Simulation summary

We ran DD-PBE0 on HSE06 geometries on the Li_i–Y_Hf pair in monoclinic HfO2 (charge +1, spin 1/2, about C1 symmetry, nucleus: Hf with 7 O at 2.04 to 2.20 Å, 2.1 Å from the atom with the most spin) (remark: a lower, rearranged state exists; the isotropic part lacks core polarization) and found that its isotropic component of the ¹⁷⁷Hf hyperfine tensor is -20.2 MHz and its ¹⁷⁷Hf anisotropic hyperfine parameter b (A∥ = a + 2b) is -0.72 MHz.